Computed values

MnIrO4 (P2/m) by rVV10 => shortest distance from Ir to another atom 2.026 Å
Sr2Ir (C2/m, No. 12) by r2SCAN => shortest distance from Ir to another atom 2.554 Å